Computed values

With r2SCAN, we obtain for C12 Co8 La21 Sn7 (space group Fm-3m) a formation energy of -0.52 eV/atom.
Calculations on Co2 O6 Pd1 Rh1 (space group R3) with r2SCAN+U yield a net magnetic moment of 0.30 μB/atom.
Calculations on Cr2 Nb1 O24 P6 V3 (space group P1) with r2SCAN+U shifted to the HSE06 gap yield a refractive index at 589 nm (at 65° from b) of 1.84, a refractive index at 589 nm (at 11° from c) of 1.87 and a refractive index at 589 nm (at 28° from b) of 1.94.
Calculations on Ag1 La2 O6 Pd1 (space group P-1) with r2SCAN yield a nearest neighbours (Pd–O) of 2.01 Å, a nearest neighbours (Ag–O) of 2.12 Å and a nearest neighbours (La–O) of 2.40 Å.
With r2SCAN+rVV10, we obtain for Li(NH3)2NH2 (space group C2221) a mean Bader basin volume (Li) of 3.3 Å³, a mean Bader basin volume (N) of 18.0 Å³ and a mean Bader basin volume (H) of 3.8 Å³.
Calculations on Cl5 In4 Li1 (space group I4/m) with r2SCAN+rVV10 yield an energy above hull of 31 meV/atom, a cohesive energy of 3.08 eV/atom and a density of 4.09 g/cm³.
With r2SCAN, we obtain for Ca2 In2 La2 N1 (space group I4<sub>1</sub>/amd) a shear modulus of 35.1 GPa, a Young's modulus of 86.5 GPa, a Poisson ratio of 0.23, a density of 5.43 g/cm³, a hydrostatic bulk modulus of 53.6 GPa and a universal anisotropy index of 0.13.
Calculations on Nd5 Sb3 (space group P6<sub>3</sub>/mcm) with r2SCAN+rVV10 (remark: metallic, and in good metals electrons carry most of the heat) yield an electronic thermal conductivity by Wiedemann Franz at 300 K (r2SCAN) of 10 W/(m K), a bulk over shear modulus of 1.82, a longitudinal sound speed of 3.92 km/s, a transverse sound speed of 2.21 km/s, a mean sound speed of 2.46 km/s, a Debye temperature of 235 K and a minimum lattice thermal conductivity of 0.48 W/(m K).